Calculated properties

According to hybrid DFT (HSE06), a (001)-oriented surface of Pt7Ag4 in C2/m (13.4 Å film) has a vacuum work function of 5.43 eV.

At the hybrid DFT (HSE06) level, the (100) surface of Ba3Al2Sn2 in Immm (6.9 Å film) shows a vacuum work function of 2.60 eV.

According to DFT-PBEsol, a (100)-oriented surface of Pd6SnTe2 in I4mm (6.0 Å film) has a vacuum work function of 4.70 eV.

According to hybrid DFT (HSE06), a (10-10)-oriented surface of Zr2RuGa3 in P63/mmc (4.5 Å film) has a vacuum work function of 3.50 eV.